{"compound": "LiTaAl2", "space_group": "P4/mmm", "method": "DFT (PBEsol)", "density [g/cm³]": 6.61, "energy above competing phases [meV/atom]": 77, "states at Fermi level [per eV per atom]": 0.30}
{"compound": "Al2SbSe", "space_group": "R3m", "method": "r2SCAN+D4", "density [g/cm³]": 3.87, "energy above competing phases [meV/atom]": 134, "states at Fermi level [per eV per atom]": 0.02}
{"compound": "CaY2Be2P4ON10", "space_group": "P4bm", "method": "r2SCAN meta-GGA", "density [g/cm³]": 4.00, "energy above competing phases [meV/atom]": 55, "cohesive energy [eV/atom]": 5.51}
{"compound": "Cs14TlAg7In6Cl42", "space_group": "R-3", "method": "HSEsol", "density [g/cm³]": 4.20, "energy above competing phases [meV/atom]": 0}
{"compound": "Mn3Pd", "space_group": "Pmmm", "method": "r2SCAN meta-GGA", "density [g/cm³]": 7.64, "energy above competing phases [meV/atom]": 1, "cohesive energy [eV/atom]": 3.72, "states at Fermi level [per eV per atom]": 0.58}
{"compound": "Ga7Al8SbAs16", "space_group": "R3m", "method": "r2SCANh", "density [g/cm³]": 4.51, "energy above competing phases [meV/atom]": 65}
{"compound": "Mg22SnTe24", "space_group": "Pmm2", "method": "r2SCAN meta-GGA", "density [g/cm³]": 3.84, "energy above competing phases [meV/atom]": 20, "cohesive energy [eV/atom]": 3.01}
{"compound": "Mg6Zn7GaTe7Se7", "space_group": "R3", "method": "HSEsol", "density [g/cm³]": 4.64, "energy above competing phases [meV/atom]": 72}
{"compound": "pyrite-type CdS2", "space_group": "Pa-3", "method": "r2SCAN+rVV10", "density [g/cm³]": 4.66, "energy above competing phases [meV/atom]": 20, "cohesive energy [eV/atom]": 3.00}
{"compound": "Dy15AsO24", "space_group": "P1", "method": "r2SCAN meta-GGA", "density [g/cm³]": 8.05, "energy above competing phases [meV/atom]": 45}
{"compound": "MgZn2Be3Te6", "space_group": "C2", "method": "r2SCAN+rVV10", "density [g/cm³]": 5.07, "energy above competing phases [meV/atom]": 22, "cohesive energy [eV/atom]": 3.21}
{"compound": "BiSb4Te2", "space_group": "R-3m", "method": "r2SCAN+D4", "density [g/cm³]": 7.06, "energy above competing phases [meV/atom]": 36, "states at Fermi level [per eV per atom]": 0.39}
{"compound": "Rh5Zn2In5", "space_group": "Pmn2_1", "method": "r2SCAN+rVV10", "density [g/cm³]": 10.46, "energy above competing phases [meV/atom]": 83, "cohesive energy [eV/atom]": 4.19, "states at Fermi level [per eV per atom]": 0.36}
{"compound": "GdV3O6", "space_group": "Pnma", "method": "r2SCAN meta-GGA", "density [g/cm³]": 6.21, "energy above competing phases [meV/atom]": 15, "cohesive energy [eV/atom]": 6.45}
{"compound": "LaAlSi", "space_group": "P-6m2", "method": "r2SCAN meta-GGA", "density [g/cm³]": 4.64, "cohesive energy [eV/atom]": 4.80, "states at Fermi level [per eV per atom]": 0.227}
{"compound": "LuSc2WRu4", "space_group": "P4/mmm", "method": "r2SCAN meta-GGA", "density [g/cm³]": 10.79, "energy above competing phases [meV/atom]": -8, "cohesive energy [eV/atom]": 6.19, "states at Fermi level [per eV per atom]": 0.27}
{"compound": "V3Pd21In8", "space_group": "Fm-3m", "method": "r2SCAN meta-GGA", "density [g/cm³]": 10.72, "cohesive energy [eV/atom]": 4.17, "states at Fermi level [per eV per atom]": 0.445}
{"compound": "NaNiPtSi3", "space_group": "P-3m1", "method": "r2SCAN+rVV10", "density [g/cm³]": 5.71, "energy above competing phases [meV/atom]": 131, "cohesive energy [eV/atom]": 4.79, "states at Fermi level [per eV per atom]": 0.19}
{"compound": "Y3InAs4", "space_group": "Pm-3m", "method": "r2SCAN meta-GGA", "density [g/cm³]": 5.74, "energy above competing phases [meV/atom]": 126, "cohesive energy [eV/atom]": 4.61, "states at Fermi level [per eV per atom]": 0.20}
{"compound": "SnTeO4F2", "space_group": "P2_1/c", "method": "r2SCAN+rVV10", "density [g/cm³]": 6.11, "energy above competing phases [meV/atom]": 56, "cohesive energy [eV/atom]": 4.04}
{"compound": "CdAlSbS", "space_group": "R3m", "method": "r2SCAN+rVV10", "density [g/cm³]": 4.51, "energy above competing phases [meV/atom]": 36, "cohesive energy [eV/atom]": 3.29}
{"compound": "CuCd3InS5", "space_group": "P1", "method": "r2SCAN meta-GGA", "density [g/cm³]": 4.76, "energy above competing phases [meV/atom]": 13, "cohesive energy [eV/atom]": 3.15}
{"compound": "YOF (yttrium oxyfluoride)", "space_group": "P2_1/c", "method": "r2SCAN meta-GGA", "density [g/cm³]": 4.84, "energy above competing phases [meV/atom]": 6, "cohesive energy [eV/atom]": 6.82, "experiment": "YOF (rhombohedral, R-3m): density 5.23 g/cm³ (powder, X-ray density, X-ray diffraction)"}
{"compound": "LiBa32Y16O48F15", "space_group": "Cm", "method": "r2SCAN meta-GGA", "density [g/cm³]": 5.43, "energy above competing phases [meV/atom]": 16, "cohesive energy [eV/atom]": 5.93}